Simulation summary

- GaAgSr2 [P2_1/m]: r2SCAN meta-GGA DOS at the Fermi level 0.55 per eV per atom
- Zr8Sc [I4/mmm]: r2SCAN meta-GGA DOS at the Fermi level 1.49 per eV per atom
- Pd4VTa [Pmmm]: r2SCAN meta-GGA average atomic basin volume of tantalum from Bader analysis 13.4 Å³, average atomic basin volume of vanadium from Bader analysis 10.7 Å³, average atomic basin volume of palladium from Bader analysis 16.5 Å³
- AlZn5Pt6 [Immm]: r2SCAN meta-GGA intraband plasma frequency 6.94 eV, RMS Fermi velocity 12.0 ×10⁵ m/s, ρ0 × λ 12.6 ×10⁻¹⁶ Ω m², ωp,min 5.83 eV, maximum plasma frequency 8.57 eV, figure of merit ρλ along the optimal transport axis 8.30 ×10⁻¹⁶ Ω m²